First-principles data

With PBE0-D3(BJ)//ωB97X-D3(BJ), we obtain for the gas-phase dissociative ionization e⁻ + AsH2Et → AsH2 + C2H5⁺ + 2 e⁻ (remark: not checked against measurements) a thermochemical threshold energy at 0 K of 10.67 eV.

Calculations on the gas-phase dissociative electron attachment e⁻ + Ge(CH2Ph)Cl3 → Ge(CH2Ph)Cl2⁻ + Cl with PBE0-D3(BJ)//ωB97X-D3(BJ) (remark: not checked against measurements) yield a thermochemical threshold energy at 0 K of 0.92 eV.